Calculated properties

Q: What does B2GP-PLYP-D3(BJ)//ωB97X-D3(BJ) give for the gas-phase dissociative electron attachment e⁻ + SbH(tBu)2 → Sb(tBu)2 + H⁻ (remark: not checked against measurements)?
A: The thermochemical onset at 0 K is 2.25 eV.

Task: estimate the ωB97M-V//ωB97X-D3(BJ) result for the gas-phase dissociative ionization e⁻ + TeH(OtBu) → Te(OtBu)⁺ + H + 2 e⁻ (remark: not checked against measurements).
Answer: thermochemical onset at 0 K 10.53 eV

Task: estimate the r²SCAN-D4//ωB97X-D3(BJ) result for the gas-phase dissociative ionization e⁻ + WHEt5 → WHEt4⁺ (rearranged) + C2H5 + 2 e⁻ (remark: not checked against measurements; a ground state's spin is unsure).
Answer: thermochemical onset at 0 K 7.33 eV

Task: estimate the CCSD(T)//ωB97X-D3(BJ) result for the gas-phase dissociative electron attachment e⁻ + C2F5CH=CH2 → CF3CFCHCH2⁻ + F (parent molecule: 3,3,4,4,4-pentafluoro-1-butene) (remark: not checked against measurements).
Answer: thermochemical onset at 0 K 2.99 eV